First-principles data

orthorhombic Co2Si, Au_Si defect, site fraction 1/8 / DFT (r2SCAN) / electronic DOS in a window of about ±0.4 eV centered on the Fermi energy: 0.731 states/eV per atom / spin polarization near EF: -46.84 % / total spin moment ms of the cell: 16.09 μB / maximum site-projected spin moment: 1.654 μB